Simulation summary

trigonal Na3InBr6 [No. 163]
functional: r²SCAN+rVV10
formation energy: -1.5 eV per atom

trigonal VW2S4Cl2 [No. 164]
functional: r²SCAN+rVV10
formation energy: -1.2 eV per atom

tetragonal KAgF4 [No. 123]
functional: GGA-PBE
formation energy: -1.7 eV per atom

cubic Pb2La2O7 [No. 227]
functional: r²SCAN
formation energy: -2.3 eV per atom

hexagonal NaLiS [No. 189]
functional: r²SCAN
formation energy: -1.4 eV per atom

trigonal AgScTi2Te6 [No. 162]
functional: r²SCAN+rVV10
formation energy: -0.8 eV per atom

trigonal Ca2MnPCl3 [No. 156]
functional: r²SCAN+rVV10
formation energy: -2.1 eV per atom

RuI2F2 [Cmmm]
functional: r²SCAN
formation energy: -1.1 eV per atom

trigonal Na2MgO2 [No. 164]
functional: GGA-PBE
formation energy: -1.6 eV per atom

tetragonal Li2Mg2BN3 [No. 115]
functional: r²SCAN
formation energy: -1.0 eV per atom

Ce2Mg8As7 [R-3m]
functional: r²SCAN
formation energy: -1.0 eV per atom

rhombohedral Al3NSO6 [No. 160]
functional: r²SCAN
formation energy: -2.4 eV per atom

monoclinic Li2SnF6 [No. 12]
functional: GGA-PBE
formation energy: -2.7 eV per atom

tetragonal Y2CBr [No. 141]
functional: r²SCAN
formation energy: -0.8 eV per atom

trigonal SnSe [No. 164], non-spin-polarized
functional: GGA-PBE
formation energy: -0.4 eV per atom
measured: SnSe (SOL-B): formation enthalpy = -22.6 kcal/mol (298 K)

orthorhombic NiTcO2(OH)2 [No. 43]
functional: r²SCAN
formation energy: -1.3 eV per atom

triclinic Fe2P2O7 [No. 2]
functional: r²SCAN
formation energy: -2.1 eV per atom

monoclinic Mn2O(CO3) [No. 9]
functional: r²SCAN+U
formation energy: -1.8 eV per atom

tetragonal Re11Pd2Al7 [No. 123]
functional: GGA-PBE
formation energy: -0.3 eV per atom

tetragonal CoNiBe6 [No. 123]
functional: r²SCAN
formation energy: -0.2 eV per atom

ilmenite-type CaPbO3
functional: r²SCAN
formation energy: -2.0 eV per atom

tetragonal NaCo2B2 [No. 139]
functional: r²SCAN
formation energy: 0.0 eV per atom

trigonal Y3GaI3 [No. 162]
functional: r²SCAN
formation energy: -1.2 eV per atom

orthorhombic KAg(CO3)F [No. 46]
functional: r²SCAN
formation energy: -1.5 eV per atom